Simulation summary

r2SCAN predicts that interstitial H near the interface of amorphous SiO2 on amorphous InGaZnO4 (model 2) (0.4 Å into the amorphous SiO2 from interface 2, bonded to 1 O at charge +1, bonded to 1 Zn at charge -1, Fermi level at the VBM of amorphous InGaZnO4, against H2 molecules) (remark: one site in one model; its depth differs with its charge; not checked against measurements) has a formation energy (charge +1) of -2.49 eV and a formation energy (charge -1) of 2.45 eV.
r2SCAN gives an O atom (bonded to 3 In and 1 Ga; 2.68 Å from the defect) at an O vacancy holding one H (charge +1; as H on metal; the missing O was bonded to 2 In, 1 Ga and 1 Zn; nearest metals Zn at 1.8 Å, In at 2.0 Å, In at 2.1 Å, Ga at 2.8 Å and Ga at 3.5 Å) in amorphous mixed oxide of indium, gallium and zinc in the atomic proportions 3:1:2 (remark: such values missed their lab check; a learned potential made the glass) a quadrupole coupling C_Q of ¹⁷O of 3.62 MHz and a field-gradient asymmetry η of 0.62.
scalar-relativistic PBE0 gives a pair of neutral Fe and Te atoms in vacuum (lowest electronic state found, relative to the separate atoms) (remark: not checked against measurements) an interaction energy (1.3 Å apart) of 42.85 eV, an interaction energy (1.4 Å apart) of 27.53 eV, an interaction energy (1.5 Å apart) of 16.93 eV, an interaction energy (1.6 Å apart) of 9.777 eV, an interaction energy (1.8 Å apart) of 2.007 eV and an interaction energy (2 Å apart) of -1.170 eV.
a collision-limit estimate on ωB97M-V//PBE0-D3(BJ) gives the gas-phase reaction B(iPr)3 → B(iPr)2 + iPr (remark: not checked against measurements) a log10 of an upper bound on the high-pressure rate constant in s⁻¹ (200 °C) of -23.7, a log10 of an upper bound on the high-pressure rate constant in s⁻¹ (300 °C) of -15.8 and a log10 of an upper bound on the high-pressure rate constant in s⁻¹ (400 °C) of -10.3.
r2SCAN predicts that an O atom (bonded to 1 In and 2 Ga at 1.86 to 2.19 Å) in amorphous In-Ga-Zn oxide (In:Ga:Zn = 1:2:1) (defect-free, quenched sample 1) (remark: such values missed their lab check; a learned potential made the glass) has a quadrupole coupling C_Q of ¹⁷O of 4.78 MHz and a field-gradient asymmetry η of 0.54.
r2SCAN gives Zr on Hf's site next to interstitial O in monoclinic HfO2 [P21/c] (charge +2) (remark: such values missed their lab check) an initial-state O 1s binding-energy shift from the perfect crystal (one atom 1.3 Å from the defect's centre) of 3.82 eV, an initial-state O 1s binding-energy shift from the perfect crystal (one atom 1.5 Å from the defect's centre) of 6.13 eV, an initial-state O 1s binding-energy shift from the perfect crystal (one atom 1.6 Å from the defect's centre) of 0.51 eV, an initial-state O 1s binding-energy shift from the perfect crystal (one atom 2.1 Å from the defect's centre) of 0.67 eV, an initial-state O 1s binding-energy shift from the perfect crystal (one atom 2.4 Å from the defect's centre) of 0.47 eV and an initial-state O 1s binding-energy shift from the perfect crystal (one atom 2.9 Å from the defect's centre, the lower in value of 2 sorts there) of 0.40 eV.
r2SCAN-D4//ωB97X-D3(BJ) predicts that the gas-phase ion-pair formation e⁻ + AsClBr2 → AsClBr⁺ + Br⁻ + e⁻ (remark: not checked against measurements) has a thermochemical threshold energy at 0 K of 7.81 eV.
rev-vdW-DF2 predicts that an ordered monolayer of the carboxylic acid C9H18O2 (R-COOH → RCOO* + ½ H2, R = octyl) on pristine Cu(100) (3.94 molecules per nm², 1 per cell) has a number of gauche bonds in the tails of 0 per cell, a mean number of bonds to the surface of 3 per molecule and a mean bond length from the molecule's O to the surface's Cu of 2.06 Å.
LAK on r2SCAN geometries gives an In atom (bonded to 6 O; 3.58 Å from the defect) at an O vacancy (charge 0; the missing O was bonded to 2 In and 2 Zn; nearest metals In at 1.5 Å, Zn at 1.9 Å, In at 2.6 Å, Zn at 3.0 Å and Zn at 3.0 Å) in amorphous oxide of In and Zn in the atomic ratio 1:2 (remark: such values missed their lab check, which had only other elements; a learned potential made the glass) a quadrupole coupling C_Q of ¹¹⁵In of 119 MHz.
transition-state theory on HSE06-D3(BJ)//r2SCAN+rVV10 predicts that the reaction N-H* + MoCl5 → N-MoCl4* + HCl at a full inhibitor layer of butanoic acid (bound by nPrCOOH + NH2* → C4H7O2* + NH3; 4.3 per nm²), less one molecule per cell, on a-Si3N4 with 4.3 NH2/nm² and 4.3 NH/nm² (1.16 nm² cell, gas at 10 Pa) (remark: not checked against measurements; from a constrained structure, not a true saddle; its edge-sharing tetrahedra may be unusually reactive; one patch of a glass that a learned potential made; the separated products may be too high; the slab has a lower form; the true top may be higher; with estimated vibrations) has a log10 of the net rate per site in s⁻¹, ignoring competing reactions (250 °C) of -4.4, a log10 of the net rate per site in s⁻¹, ignoring competing reactions (400 °C) of -3.8 and a log10 of the net rate per site in s⁻¹, ignoring competing reactions (550 °C) of -3.5.
detailed balance with unit sticking on optB88-vdW//rev-vdW-DF2 gives MoBr3 adsorbed on Mo(111) (remark: the same calculation in rev-vdW-DF2 missed its lab check on binding energies; some starts fell apart, so it may be short-lived) a log10 of the desorption rate constant in s⁻¹ (200 °C) of -58.9, a log10 of the desorption rate constant in s⁻¹ (300 °C) of -45.5 and a log10 of the desorption rate constant in s⁻¹ (400 °C) of -36.1.
binary-encounter-Bethe (BEB) theory on Hartree-Fock orbitals with an ωB97M-V threshold gives gaseous HfCl(NMe2)3 (name: chlorotris(dimethylamido)hafnium) (remark: not checked against measurements; Hartree-Fock's electronic state may differ from DFT's) a peak total electron-impact ionization cross section of 30.8 Å² and an electron energy at the peak of the ionization cross section of 74 eV.